Simulation summary

r²SCAN+rVV10 run on P at the coincidence interface between Cu(111) and bilayer graphene, substituting on the most compressed Cu site, one solute atom per 0.66 nm², matched at 12:13 surface cells, rotated by 16.1°, graphene strained by -1.5% and -1.5% (remark: not checked against measurements; an idealized interface, with no sites tried inside the graphene) finished: segregation energy from a substitutional site in bulk Cu (negative if bound) = 0.09 eV
PBEsol on rescaled r²SCAN geometries run on Au in Fm3̄m, diffusion of interstitial C (remark: the same calculation in r2SCAN missed its lab check on diffusivities) finished: migration barrier for diffusion in three dimensions (without zero-point energy) = 0.59 eV, migration barrier for diffusion in three dimensions (with zero-point energy from r2SCAN) = 0.55 eV
rev-vdW-DF2//r²SCAN+rVV10 run on clean Y₂O₃(111) surface of the bixbyite phase, reaction YCl3(N2H4)* + 3 H* (on O) → Y vacancy holding 3 H + YCl3(N2H4)(g) at a top Y atom (originally bonded to 5 O), 1.94 nm² cell (remark: not checked against measurements; a state may be metastable) finished: desorption energy of the etch product = 6.13 eV
DD-PBE0 on r²SCAN geometries run on interstitial Y solute atom in hydrogenated amorphous silicon carbonitride SiCN:H (21% H), charge +3, Fermi level at mid-gap, mean over cells' lowest sites (remark: not checked against measurements; the glass is a bond-switching model; the guest binds to a flaw of the glass in some cells; the glass settled further in some cells) finished: solution energy (against a free Y atom) = -4.55 eV